DFT results

With GGA-PBE, we obtain for TiSiO4 (P-3m1) an electron band mass of 1.27 m_e.
Calculations on MoTi2NbS8 (P-6m2) (ε_[11-20] = -0.8%, uniaxial) with optB88-vdW yield a D(E) averaged from about 0.4 eV below to about 0.4 eV above EF of 0.378 states/eV per atom.
With SevenNet-0 (machine-learned potential), we obtain for LaLiCs2I6 (Fm-3m) a Voigt–Reuss–Hill shear modulus of 5.18 GPa, an isotropic Young's modulus in the Voigt–Reuss–Hill (VRH) scheme of 13.70 GPa, an elastic stiffness c11 of 19.93 GPa, an elastic stiffness c12 of 9.38 GPa, an elastic stiffness c44 of 5.12 GPa and a Poisson's ratio (Hill) of 0.323.
Calculations on Al2S3 (R-3c) (+3% biaxial (0001) strain at constant perpendicular cell length) with GGA-PBE yield a mean NN distance of 2.451 Å, a smallest first-neighbour distance of sulfur of 2.451 Å and a d_max from S to its first coordination shell of 2.504 Å.
Calculations on SnSbBr (P3m1) with LDA (remark: without LO-TO splitting) yield an ω_max(Γ) of 169 cm-1.
Calculations on SiGe (R3m) (+2.4% biaxial (0001) strain at constant perpendicular cell length) with GGA-PBE yield a total energy per atom referenced to zero strain of 14.27 meV/atom and an avg. in-plane stress (+ = tension) of 4.078 GPa.
Calculations on Ti2Zr3HfN6 (Amm2) (biaxial ε∥ = -3%, (001) plane) with GGA-PBE yield a mean atomic volume of 11 Å3/atom.
With PET-OMAD-S (machine-learned potential), we obtain for a sheet of CuTe (+0.5% biaxial strain in its plane) (remark: without LO-TO splitting) an ω_max(Γ) of 205 cm-1.
Calculations on vacancy-ordered double perovskite Cs2SnBr6 (Fm-3m) with LDA yield a mean atomic volume of 32 Å3/atom.
Calculations on rock-salt VC (Fm-3m) (+2% biaxial (001) strain at constant perpendicular cell length) with r²SCAN yield a D(E) averaged from about 0.2 eV below to about 0.2 eV above EF of 0.577 states/eV per atom, an avg. Fermi velocity vF of 4.648 10⁵ m/s, a total energy per atom referenced to zero strain of 16.80 meV/atom and an avg. in-plane stress (+ = tension) of 14.37 GPa.
With r²SCAN, we obtain for ZrSiN2O (P2_1) (remark: without LO-TO splitting) an ω_max(Γ) of 970 cm-1.
With PW91, we obtain for Mo2VCsO8 (P-3m1) (4 GPa) a net magnetic moment μ of 0.2 Bohr magnetons per atom.
With SevenNet-l3i5 (machine-learned potential), we obtain for cotunnite (PbCl2) (Pnma) (ε_[100] = -1.6%, uniaxial) a total energy per atom referenced to zero strain of 0.491 meV/atom and a uniaxial tensile stress (negative in compression) of -0.348 GPa.
Calculations on a sheet of W2Se3S (uniaxially strained by +2% along a shortest lattice vector) with GFN1-xTB (tight binding) yield a calculated band gap of 1.9 eV.
Calculations on GeSi11 (P3m1) with WC yield a mean atomic volume of 21 Å3/atom.
With PET-OMat-S (machine-learned potential), we obtain for ZnMgTl2H6 (Fm-3m) a frequency of the lowest Γ-point optical mode (negative values denote imaginary frequencies) of 44.27 cm-1.